| compound | method | formation enthalpy [eV per atom] | measured |
|---|---|---|---|
| rutile-type SiO2 | r²SCAN | -2.88 | formation enthalpy -874.4 kJ/mol (stishovite, 298 K) |